First-principles data

rev-vdW-DF2 predicts that SbNbS4 [P-6m2] has a calculated band gap of 0.0 eV.
r2SCAN meta-GGA gives monoclinic InAu₇O₄ [C2/m] a formation energy of -0.1 eV/atom.
rSCAN predicts that cubic YGa₃ [Pm3̄m] (in the unit cell of YAl₃) (remark: doubtful) has a mean Fermi velocity of 6.889 10⁵ m/s.
DFT (PBE) predicts that Cr2Mn3Fe [Amm2] has a lattice constant a of 7.436 Å, a lattice constant b of 4.584 Å and a lattice constant c of 7.883 Å.